Calculations on CePd2Al3In5 [Cm] (+3% biaxial strain in the (100) plane, other dimensions held) with DFT (r2SCAN) yield a magnetization M of 0.10 Bohr magnetons per atom. With DFT (PBEsol), we obtain for MgIn2 [I4/mmm] a lowest ω_opt(Γ) (< 0 if imaginary) of 56.72 1/cm. With MACE-MPA-0 (machine-learned potential), we obtain for TaNb3Mo3Al [No. 146] a ΔH_f of -0.09 eV per atom. With rVV10, we obtain for C6H10Cl4N4Pt [No. 2] (at p = 1.5 GPa) a conduction-band effective mass of 2.48 m0.